First-principles data

* ZnO, Na–N defect pair (Na(Zn)–N(O)), charge +2, spin 1, about C1 symmetry, nucleus: Zn with 3 O at 1.92 to 1.94 Å and 1 N at 2.10 Å, 2.1 Å from the atom with the most spin: r2SCAN on HSE06 geometries (remark: the isotropic part lacks core polarization) isotropic ⁶⁷Zn hyperfine coupling a 3.63 MHz, axial ⁶⁷Zn hyperfine coupling b (A∥ = a + 2b) 3.83 MHz